compound	theory	remark	result
I4/m Ga2Te5(100) on F-43m GaAs(111)B	r²SCAN+rVV10 with HSE06 band edges	-	VBM of Ga2Te5 relative to GaAs 0.103 eV; CBM of Ga2Te5 relative to GaAs 0.292 eV
I41/amd ScVO4(110) on P41212 TeO2(101)	r²SCAN+rVV10 with HSE06 band edges	-	VBM of ScVO4 relative to TeO2 -1.55 eV; CBM of ScVO4 relative to TeO2 -1.53 eV
triclinic In4Sn3O12(001)/rhombohedral NaYS2(0001) heterointerface	r²SCAN+rVV10 with HSE06 band edges	-	VBM of In4Sn3O12 relative to NaYS2 -1.92 eV; CBM of In4Sn3O12 relative to NaYS2 -2.32 eV
tetragonal Ba2OTe(001)/monoclinic ZrSe3(001) heterointerface	r²SCAN+rVV10 with HSE06 band edges	-	VBM of Ba2OTe relative to ZrSe3 0.906 eV; CBM of Ba2OTe relative to ZrSe3 2.38 eV
hexagonal MoS2(0001)/zinc-blende AlSb(111)B heterointerface	r²SCAN+rVV10 with HSE06 band edges	-	VBM of MoS2 relative to AlSb -0.847 eV; CBM of MoS2 relative to AlSb -0.955 eV
palmierite-type Ba3V2O8(01-12)/cubic Ge(110) heterointerface	r²SCAN+rVV10 with HSE06 band edges	-	VBM of Ba3V2O8 relative to Ge -4.31 eV; CBM of Ba3V2O8 relative to Ge 0.360 eV
P63/mmc MoS2(0001) on P4mm BaTiO3(100)	r²SCAN+rVV10 with HSE06 band edges	-	VBM of MoS2 relative to BaTiO3 1.39 eV; CBM of MoS2 relative to BaTiO3 -0.448 eV
I4/mmm Ba3In2O6(001) on Ima2 Ba2In2O5(100)	r²SCAN+rVV10 with HSE06 band edges	-	VBM of Ba3In2O6 relative to Ba2In2O5 -0.0421 eV; CBM of Ba3In2O6 relative to Ba2In2O5 -0.106 eV
monoclinic As2Te3(001)/γ-Sr2GeSe4(010) heterointerface	r²SCAN+rVV10 with HSE06 band edges	-	VBM of As2Te3 relative to Sr2GeSe4 0.993 eV; CBM of As2Te3 relative to Sr2GeSe4 -0.975 eV
C2/m Zn2V2O7(021) on F-43m GaSb(110)	r²SCAN+rVV10 with HSE06 band edges	-	VBM of Zn2V2O7 relative to GaSb -3.30 eV; CBM of Zn2V2O7 relative to GaSb -0.461 eV
cubic LaN(100)/tetragonal BaTiO3(100) heterointerface	r²SCAN+rVV10 with HSE06 band edges	-	VBM of LaN relative to BaTiO3 1.48 eV; CBM of LaN relative to BaTiO3 -1.16 eV
F-43m ZnTe(110) on P31c Ge3N4(10-10)	r²SCAN+rVV10 with HSE06 band edges	-	VBM of ZnTe relative to Ge3N4 2.00 eV; CBM of ZnTe relative to Ge3N4 0.214 eV
cubic RbCaF3(110)/cubic KHgF3(110) heterointerface	r²SCAN+rVV10 with HSE06 band edges	-	VBM of RbCaF3 relative to KHgF3 -2.39 eV; CBM of RbCaF3 relative to KHgF3 4.16 eV
R-3m Bi2GeTe4(0001) on F-43m BP(110)	r²SCAN+rVV10 with HSE06 band edges	-	VBM of Bi2GeTe4 relative to BP 0.364 eV; CBM of Bi2GeTe4 relative to BP -1.24 eV
F-43m InSb(110) on F-43m ZnSe(110)	r²SCAN+rVV10 with HSE06 band edges	-	VBM of InSb relative to ZnSe 1.24 eV; CBM of InSb relative to ZnSe -1.01 eV
tetragonal CuGaS2(110)/cubic ZrO2(110) heterointerface	r²SCAN+rVV10 with HSE06 band edges	-	VBM of CuGaS2 relative to ZrO2 2.79 eV; CBM of CuGaS2 relative to ZrO2 -0.0195 eV
cubic ZnGa2O4(100)/cubic Ge(100) heterointerface	r²SCAN+rVV10 with HSE06 band edges	-	VBM of ZnGa2O4 relative to Ge -3.57 eV; CBM of ZnGa2O4 relative to Ge 0.179 eV
P63/mmc GaS(0001) on I-42d CuGaS2(101)	r²SCAN+rVV10 with HSE06 band edges	-	VBM of GaS relative to CuGaS2 -0.904 eV; CBM of GaS relative to CuGaS2 -0.810 eV
SiC(100) [F-43m]/cubic SrTiO3(100) heterointerface, coincidence cell 2	r²SCAN+rVV10 with HSE06 band edges	-	VBM of SiC relative to SrTiO3 1.91 eV; CBM of SiC relative to SrTiO3 0.795 eV
Fm-3m Rb2Se(110) on I-42d CuGaSe2(110)	r²SCAN+rVV10 with HSE06 band edges	-	VBM of Rb2Se relative to CuGaSe2 -0.690 eV; CBM of Rb2Se relative to CuGaSe2 0.577 eV
I-42d CuAlTe2(110) on Pn-3m Cu2O(110)	r²SCAN+rVV10 with HSE06 band edges	-	VBM of CuAlTe2 relative to Cu2O 0.156 eV; CBM of CuAlTe2 relative to Cu2O 0.315 eV
tetragonal ThOS(001)/cubic GaP(100) heterointerface	r²SCAN+rVV10 with HSE06 band edges	-	VBM of ThOS relative to GaP -1.53 eV; CBM of ThOS relative to GaP -1.89 eV
β-K2SO4(100)/hexagonal MoS2(0001) heterointerface	r²SCAN+rVV10 with HSE06 band edges	-	VBM of K2SO4 relative to MoS2 -0.444 eV; CBM of K2SO4 relative to MoS2 5.69 eV
rocksaline MgMoN2(0001)/tetragonal MgF2(110) heterointerface	r²SCAN+rVV10 with HSE06 band edges	-	VBM of MgMoN2 relative to MgF2 8.23 eV; CBM of MgMoN2 relative to MgF2 -0.127 eV
GaSe(0001) [P6_3/mmc]/cubic CdF2(111) heterointerface	r²SCAN+rVV10 with HSE06 band edges	-	VBM of GaSe relative to CdF2 3.29 eV; CBM of GaSe relative to CdF2 -0.140 eV
cubic Rb2O(100)/trigonal SnSe2(0001) heterointerface	r²SCAN+rVV10 with HSE06 band edges	-	VBM of Rb2O relative to SnSe2 0.397 eV; CBM of Rb2O relative to SnSe2 1.88 eV
orthorhombic perovskite NaMgF3(001)/tetragonal MgF2(100) heterointerface	r²SCAN+rVV10 with HSE06 band edges	-	VBM of NaMgF3 relative to MgF2 -0.0811 eV; CBM of NaMgF3 relative to MgF2 -0.103 eV
I4/mmm OsAl2(001) on I213 Hg3S2Cl2(100)	r²SCAN+rVV10 with HSE06 band edges	-	VBM of OsAl2 relative to Hg3S2Cl2 2.29 eV; CBM of OsAl2 relative to Hg3S2Cl2 0.244 eV
orthorhombic Li2PdO2(011)/tetragonal SnO2(101) heterointerface	r²SCAN+rVV10 with HSE06 band edges	-	VBM of Li2PdO2 relative to SnO2 1.26 eV; CBM of Li2PdO2 relative to SnO2 1.66 eV
tetragonal ZnSiAs2(110)/cubic Gd2O3(110) heterointerface	r²SCAN+rVV10 with HSE06 band edges	4f levels left out	VBM of ZnSiAs2 relative to Gd2O3 3.33 eV; CBM of ZnSiAs2 relative to Gd2O3 -0.366 eV
R-3m Ba2NF(0001) on R-3c Al2O3(0001)	r²SCAN+rVV10 with HSE06 band edges	-	VBM of Ba2NF relative to Al2O3 3.82 eV; CBM of Ba2NF relative to Al2O3 -2.54 eV
tetragonal YPO4(100)/zircon-type GdVO4(100) heterointerface	r²SCAN+rVV10 with HSE06 band edges	4f levels left out	VBM of YPO4 relative to GdVO4 0.0453 eV; CBM of YPO4 relative to GdVO4 3.46 eV